Simulation summary

Task: estimate the r2SCAN, averaged at 300 K result for beryllium telluride (BeTe) (F4̄3m).
Answer: mean hole mass 0.41 mₑ

Q: What does r2SCAN, averaged at 300 K give for monoclinic gallium(III) oxide?
A: The mean hole mass is 3.52 mₑ.